formula  symmetry  theory  shear modulus of elasticity [GPa]  Young's modulus of elasticity [GPa]  experiment
rock-salt PbSe  Fm-3m  r²SCAN  30  74  shear modulus = 25.9 GPa (clausthalite), Young's modulus = 64.3 GPa (polycrystal, resonant ultrasound spectroscopy)
TaNi$_{5}$Cu$_{2}$  I4/mmm, tetragonal  r²SCAN  88  231  -
NiAs-type MgSe  P63/mmc  r2SCAN+rVV10  39  98  -
SrAu$_{2}$Ga$_{2}$  P4/nmm, tetragonal  r²SCAN  24  66  -
Zn$_{3}$Al$_{2}$SeS$_{5}$  R3, rhombohedral  r2SCAN+rVV10  29  75  -
SrYAgS$_{3}$  C2/m, monoclinic  r2SCAN+rVV10  33  84  -
Cd$_{3}$SeS$_{2}$  Cmc2$_{1}$, orthorhombic  r2SCAN+rVV10  15  42  -
Zn2TeO5  C2/c  r²SCAN  46  125  -
MgMoF$_{6}$  R-3, rhombohedral  r2SCAN+U  26  55  -
Sn$_{3}$GeO$_{8}$  Immm, orthorhombic  r²SCAN  102  264  -
Ti$_{6}$AlGe  P-6m2, hexagonal  r²SCAN  38  103  -
NdCuAg  C2/m  r²SCAN  22  61  -
Sc$_{2}$TeSe$_{2}$  Fddd, orthorhombic  r2SCAN+rVV10  32  79  -
Ba$_{2}$SrZn$_{2}$P$_{4}$  C2/m, monoclinic  r²SCAN  33  82  -
Li$_{2}$SiO$_{3}$ (lithium metasilicate)  Cmc2$_{1}$, orthorhombic  r²SCAN  55  135  -
La3BiO6  I213  r²SCAN  37  99  -
NiTi$_{2}$O$_{5}$  Cmcm, orthorhombic  r2SCAN+U  75  197  -
rock-salt ZrSe  Fm-3m  r2SCAN+rVV10  40  107  -
Al$_{2}$GeO$_{4}$  Ama2, orthorhombic  r²SCAN  36  91  -
Nb$_{2}$Cr$_{2}$C$_{3}$  C2/m, monoclinic  PBEsol  164  406  -
Ti$_{2}$GaGe$_{3}$  Amm2, orthorhombic  r²SCAN  86  209  -
V$_{6}$Mo  R-3, rhombohedral  r²SCAN  46  128  -
Pt2Sc2O7  Fd-3m  r²SCAN  116  296  -
LN-type zinc metatitanate  -  r2SCAN+U  82  217  -
Cd5OS4  I-4m2  r²SCAN  16  45  -
NiSO$_{4}$ (nickel sulfate)  Cmcm, orthorhombic  r2SCAN+U+rVV10  62  153  -
FeCo$_{3}$  Pm-3m, cubic  r²SCAN  68  183  -
CdZn$_{4}$Te$_{5}$  P3m1, trigonal  r2SCAN+rVV10  21  56  -
Zr$_{8}$C$_{3}$O$_{2}$  C2/m, monoclinic  r²SCAN  95  239  -
CsIn$_{5}$S$_{8}$  C2/m, monoclinic  r2SCAN+rVV10  17  45  -
Ho$_{2}$Pt$_{2}$O$_{7}$ pyrochlore  -  r²SCAN  106  275  -
Hf$_{2}$PdSb$_{3}$  P-4m2, tetragonal  PBEsol  40  107  -